Simulation summary

Formula & Space group & System & Method & Remark & Result & experimental value \\
\hline
Hf$_{2}$Nb$_{3}$C$_{5}$ & C2/m, #12 & Zr substitutional on Nb (site 2 of 2), 1/9 substitution & r²SCAN & - & substitution energy -0.7 eV & - \\
LiOsCl$_{6}$ & C2/m, #12 & neutral interstitial H atom, 32 atoms per supercell & vdW-DF2 & - & computed widest gap near the Fermi level 0.348 eV; computed gap between filled and empty levels 0.000 eV & - \\
Hf$_{5}$Pt$_{3}$ & I4/mcm, #140 & neutral Hf vacancy (15-fold site), 32 atoms per supercell & PBEsol & - & density of states within about 0.4 eV of the Fermi level 0.986 states/eV per atom & - \\
Mg$_{4}$Sc$_{4}$Sn$_{4}$PN$_{11}$ & P1, #1 & mid pair & SCAN+rVV10 & doubtful: it includes the strain energy of another functional's geometry & interaction energy of the pair (negative for attraction) -0.182 eV & - \\
SrMgZnGa$_{2}$ & I$\bar{4}$m2, #119 & - & r²SCAN & - & lattice constant a 4.408 Å; lattice constant c 11.27 Å; density 4.807 g/cm³; mean distance to the nearest neighbour 2.763 Å; shortest distance between two atoms 2.531 Å & - \\
Rb2LiVCl6 & R-3m & Tl substituting for Rb (site 1 of 2), 1 in 8 & r²SCAN+D3(BJ) & - & density of states within about 0.4 eV of the Fermi level 0.200 states/eV per atom; spin polarisation near the Fermi level 100 %; net spin moment of the cell 8 μB; largest spin moment on one atom 1.842 μB & - \\
YAl & Pm$\bar{3}$m, #221 & Sr substitutional on Y, 1/16 substitution & SCAN & doubtful & density of states within about 0.4 eV of the Fermi level 0.386 states/eV per atom & - \\
Sc2CuGe2 & C2/m & - & vdW-DF3-opt1 & doubtful: it includes the strain energy of another functional's geometry & formation energy -0.7 eV/atom & - \\
IrGaGe2 & Cmcm & (110) surface, 10.7 Å film & LDA & - & computed band gap 0.0 eV & - \\
wurtz-stannite Ag$_{2}$CdGeS$_{4}$ & - & As substitutional on S (site 2 of 3), 1/16 substitution & r²SCAN & - & substitution energy 1.6 eV & - \\
ZrNbN2 & P63mc & Hf substituting for Zr, 12.5% Hf & r²SCAN & - & lattice constant a 3.164 Å; lattice constant c 10.67 Å; mean distance from the doped site to its 6 nearest neighbours 2.239 Å; change in volume per atom 0.028 % & - \\
Zr$_{3}$Ti$_{5}$Co$_{2}$Ag$_{6}$ & I4mm, #107 & - & EAM (force field) & doubtful: it relaxed to a cell whose proportions differ from the given one's by over 8% & transverse speed of sound in a polycrystal 2.072 km/s; elastic Debye temperature 267.2 K & - \\
Zn$_{2}$PAt (110) surface & I$\bar{4}$2d, #122 & 8.5-Å-thick slab & HSE06 & - & computed smallest direct gap 2.813 eV & - \\
TaMo$_{7}$N$_{8}$ & Cm, #8 & C substitutional on N (site 5 of 6), 1/16 substitution & PBEsol & - & density of states within about 0.4 eV of the Fermi level 0.439 states/eV per atom & - \\
LaRhSn2 & P21/m & - & N12 & - & density of states within about 0.4 eV of the Fermi level 0.487 states/eV per atom & - \\
Rh$_{7}$Al$_{3}$ & C2/m, #12 & - & PET-MAD-S 1.6 (machine-learned potential) & - & bulk modulus 210 GPa & - \\
Ti$_{6}$O & Cmmm, #65 & - & PBEsol & - & formation energy -0.9 eV/atom & - \\
Ti$_{3}$VAl$_{2}$C$_{2}$ & P$\bar{3}$m1, #164 & - & LDA & - & density of states within about 0.4 eV of the Fermi level 0.465 states/eV per atom & - \\
Y$_{4}$CNSe$_{2}$ & P2/m, #10 & - & r²SCAN+D3(BJ) & - & density of states within about 0.4 eV of the Fermi level 0.247 states/eV per atom & - \\
Ga$_{3}$AlAs$_{4}$ & R3m, #160 & neutral Ga-on-Al antisite defect (site 2 of 2), 48 atoms per supercell & LDA & - & computed widest gap near the Fermi level 0.492 eV; computed gap between filled and empty levels 0.492 eV & Ga0.75Al0.25As (alloy, F-43m): band gap 1.81 eV (film, 300 K, direct, reflectivity) \\
MgYSn$_{2}$ & P4/mmm, #123 & Ca substitutional on Mg, 1/8 substitution & r²SCAN+SOC & - & substitution energy -0.5 eV & - \\
WB$_{4}$ & P6$_{3}$/mmc, #194 & neutral B self-interstitial, 40 atoms per supercell & r²SCAN & - & density of states within about 0.4 eV of the Fermi level 0.136 states/eV per atom & - \\
Hf$_{2}$Ni$_{3}$CuAl$_{2}$ & P3m1, #156 & - & PBEsol & - & lowest optical phonon at the zone centre (negative if imaginary) 103.7 cm⁻¹ & - \\
CoNi$_{3}$ & R$\bar{3}$m, #166 & - & EAM (force field) & - & bulk modulus 180 GPa & - \\